DFT results

| crystal | space group | case | theory | remark | result |
|---|---|---|---|---|---|
| Ge13Sb13OTe32 | P1, triclinic | nonmagnetic calculation | r²SCAN+rVV10 | - | E_f -0.06 eV/atom |
| (10-12)-oriented Hg2Li7 surface | P-3m1, trigonal | - | r²SCAN | on (10−12), nearest to Li | energy of dissociatively adsorbed H2O with adjacent fragments, using the r²SCAN functional -2.60 eV |
| (20-1)-oriented BiBaBS4 surface | C2/m, monoclinic | - | r²SCAN+rVV10 | - | surface energy γ 0.31 J/m2 |
| (11-20)-oriented Ir2BaO6 surface | R3, rhombohedral | - | RPBE | - | ΔE_O (RPBE) 1.22 eV; ΔE_Cl (RPBE) -0.31 eV; RPBE adsorption energy difference E_ads(O) − E_ads(Cl) 1.52 eV |
| antifluorite Mg2C | - | - | the study of doping limits (r²SCAN, against HSE06's band edges) | - | n-type doping limit below the conduction band minimum -0.053 eV; p-type doping limit relative to the valence band maximum 0.19 eV |
| Cd5TeSe4 | P3m1, trigonal | - | r²SCAN+rVV10 | - | G 14 GPa; E-modulus 38 GPa |
| Rb2WO8 | P21/c, monoclinic | - | G0W0 with spin-orbit coupling | - | calculated E_g 5.49 eV |
| (001)-oriented Al4ZnCu15 surface | P4/mmm, tetragonal | - | r²SCAN | - | surface energy γ 1.59 J/m2 |
| Ti5CaO11 | P21/c, monoclinic | - | r²SCAN | - | theoretical density 3.84 g/cm^3; decomposition energy (negative if stable) 33 meV per atom; E_coh per atom 6.67 eV/atom |
| CoTaB | Pmmn, orthorhombic | - | r²SCAN+rVV10 | - | average volume per atom 10.8 Å³ per atom |
| Sc4Sr3O9 | R3, rhombohedral | - | r²SCAN0 | - | calculated E_g^dir 6.15 eV; theoretical density 4.50 g/cm^3; decomposition energy (negative if stable) 46 meV per atom |
| Aurivillius-phase Ta2Bi2CaO9 | Cmc21, orthorhombic | - | r²SCAN+rVV10 | - | electron DOS mass 1.43 m₀; m*_DOS,h 8.67 m₀; minimum energy separation to the next conduction band for states near the CBM 0.03 eV; electron effective mass in the lightest direction 0.51 m₀; electron effective mass in the heaviest direction 47.91 m₀; absolute CBM offset between spin channels 0.00 eV |